YAu4Zn2Al in R-3m by DFT-r2SCAN → interband ε_2 at 0.5 eV 69, interband ε_2 at 0.75 eV 62, interband ε_2 at 1 eV 46, interband ε_2 at 1.25 eV 37, interband ε_2 at 1.5 eV 23, interband ε_2 at 2 eV 15
Dy5Au2Bi in I4/mcm by DFT-r2SCAN → interband ε_2 at 0.5 eV 51, interband ε_2 at 0.75 eV 44, interband ε_2 at 1 eV 36, interband ε_2 at 1.25 eV 27, interband ε_2 at 1.5 eV 19, interband ε_2 at 2 eV 12
Zr4IrN2 in Cmcm by DFT-r2SCAN → average volume per atom 15.6 Å3/atom
HfTi4Nb2 in R-3m by DFT-r2SCAN → absolute value of eQV_zz/h at the niobium nucleus 0.722 MHz, highest-frequency Nb NQR line 0.120 MHz
TeSeBr in Cmcm by r²SCAN+rVV10 → PDOS(E_F) of tellurium 5s orbitals per eV per atom of Te 0.006, PDOS(E_F) of tellurium 5p orbitals per eV per atom of Te 0.40, PDOS(E_F) of selenium 4p orbitals per eV per atom of Se 0.26, PDOS(E_F) of bromine 4p orbitals per eV per atom of Br 0.071
HfZr3Sb2 in P-4m2 by DFT-r2SCAN → interband ε_2 at 3 eV 12, interband ε_2 at 5 eV 9.4
C26H32Cl4N4O2Pt in P-1 by r²SCAN+rVV10 → m_h* (3° from b*) 8.1 mₑ, m*_h (18° off [10−1]) 17 mₑ, m*_h (14° off [101]) 33 mₑ
Sc4RuRh3 in I4/mmm by DFT-r2SCAN → absorption cross section per unit volume of a small sphere in water from 400 to 700 nm 21 μm²/μm³, absorption cross section per unit volume of a small sphere in water from 700 to 1350 nm 5.2 μm²/μm³